Simulation summary

- Cl3CuFr [C2/c], Br-on-Cl substitution (5-fold site), on 1 of 18 sublattice sites: HISS calculated E_gap (HOMO-LUMO) 3.323 eV, net spin magnetisation per cell 6 μ_B, highest spin magnetic moment among all atomic sites 0.698 μ_B
- Rh3SbZn2 (11-20) surface [P-3m1], d_slab = 4.3 Å: DFT (PBEsol) calculated band gap 0.0 eV
- B3Ga2P5 [Imm2], Sn-on-P substitution (next to 1 B), on 1 of 15 sublattice sites: DFT (PBEsol) substitutional energy 2.2 eV
- imiterite Ag2HgS2 (010) surface, d_slab = 3.9 Å: DFT (PBEsol) calculated band gap 1.3 eV
- BiKTe2 (11-20) surface [R-3m], d_slab = 4.5 Å: HSE06 hybrid DFT calculated band gap 2.3 eV
- GaAlAsSb [Pmm2], (100) surface, 18.8 Å film: HSE06 hybrid DFT γ_surf 0.6 J/m²
- BrIO2Y2 [P4mm], neutral I on the Br site, supercell of 48 atoms: HSE06+D3(BJ) calculated widest DOS gap near the Fermi level E_F 4.537 eV, calculated E_gap (HOMO-LUMO) 4.537 eV
- C2Mo3N2Ti [P3m1]: DFT (PBEsol) unit cell dimension a 2.870 angstrom, c-axis lattice parameter 11.20 angstrom
- CaAg2Zn2 [I4/mmm]: PET-MAD-S 1.6 (machine-learned potential) lowest optical phonon frequency at Γ (imaginary shown as negative) 43.84 cm-1
- C12Nb7P2Ta7V7 [P1], dopants on nearby sites: HSE12s+SOC (remark: doubtful: it includes the strain energy of another functional's geometry) energy of the pair relative to the two isolated defects -1.365 eV
- C3GaNSi3 [Pm], Ge-on-C substitution (site 2 of 3), on 1 of 12 sublattice sites: r2SCAN meta-GGA unit cell dimension a 5.163 angstrom, lattice constant b 3.149 angstrom, c-axis lattice parameter 5.436 angstrom, average distance from the dopant site to its 4 nearest neighbors 2.200 angstrom, lattice volume change on a per-atom basis 5.068 %
- O8PtS2 [C2/m], Sb-on-Pt substitution, on 1 of 4 sublattice sites: r2SCAN+D3(BJ) net spin magnetisation per cell 1 μ_B, highest spin magnetic moment among all atomic sites 0.222 μ_B